Calculated properties

According to r²SCAN+rVV10, K2SnO2 (P-1) has a ΔE_f of -1.60 eV/atom.
At the r²SCAN level, Ba₂Cu₂CoO₂S₂ (I4/mmm, No. 139) shows a ΔE_f of -1.54 eV/atom.
At the r²SCAN+rVV10 level, eta-carbide-type Zr₃Zn₃O shows a ΔE_f of -1.10 eV/atom.
According to r²SCAN+rVV10, Ce₃SbAs₂ (Immm, No. 71) has a ΔE_f of -1.57 eV/atom.